{"formula": "SnSi5C3Ge3", "sg": "P3m1", "xc": "SCAN", "remark": "doubtful", "density of states within about 0.4 eV of the Fermi energy [states/eV per atom]": 0.258}
{"formula": "Al2NP", "sg": "P3m1", "case": "-0.5% biaxial strain parallel to (0001)", "xc": "LDA", "remark": "without LO-TO splitting", "ω_max(Γ) [cm-1]": 651}
{"formula": "CuCo2CrO4", "sg": "C2/m", "case": "+1% biaxial strain in the (001) plane, other dimensions held", "xc": "PBEsol", "avg. NN distance rNN [Å]": 1.899, "distance from chromium to the closest atom in its first coordination shell [Å]": 1.899, "largest Cr–ligand distance in the first coordination shell [Å]": 1.899}
{"formula": "TiS2", "sg": "P6_3/mmc", "xc": "r2SCAN", "remark": "doubtful: it includes the strain energy of another functional's geometry", "relative energy E_rel (reference: Fd-3m structure) [meV atom⁻¹]": 156.4}
{"formula": "Sn2GeSiO8", "sg": "Cmmm", "case": "+2.4% uniaxial strain along [001], other dimensions held", "xc": "GW (G0W0@PBE)", "calculated band gap Eg [eV]": 2.69}
{"formula": "AgMnO2", "sg": "Cmcm", "case": "+1% biaxial strain parallel to (001)", "xc": "MACE-MPA-0 (machine-learned potential)", "strain energy [meV atom⁻¹]": 1.562, "⟨σ∥⟩ (tension positive) [GPa]": 1.831}
{"formula": "Ni8CN", "sg": "Fm-3m", "xc": "PBE", "density [g/cc]": 7.906, "avg. NN distance rNN [Å]": 2.019, "length of lattice vector a [Å]": 7.467, "mean distance between the Ni site and its first-shell neighbors [Å]": 2.382}
{"formula": "HfZrSe4", "case": "sheet, +2.4% biaxial strain in its plane", "xc": "PET-OMat-S (machine-learned potential)", "strain energy [meV atom⁻¹]": 10.73, "mean in-plane stress (σxx + σyy)/2 (negative in compression) [N/m]": 1.643}
{"formula": "BaSr2Hf3O9", "sg": "P-3m1", "xc": "MACE-MPA-0+D3(BJ) (machine-learned potential)", "volume per atom [Å^3/atom]": 14.2}
{"formula": "Li4AsH", "sg": "I4_1/a", "case": "uniaxially strained by -1.5% along [001]", "xc": "r2SCAN+D3(BJ)-ATM", "frequency of the lowest Γ-point optical mode (negative values denote imaginary frequencies) [cm-1]": 88.19, "mean clamped-ion dielectric constant": 6.150, "orientationally averaged refractive index in the long-wavelength limit": 2.480}
{"formula": "BN", "case": "sheet", "xc": "LDA", "CBM depth below vacuum [eV]": 1.71}
{"formula": "HfZr3O8", "sg": "P-42m", "case": "+1% biaxial strain parallel to (001)", "xc": "PBEsol", "remark": "without LO-TO splitting", "ω_max(Γ) [cm-1]": 692}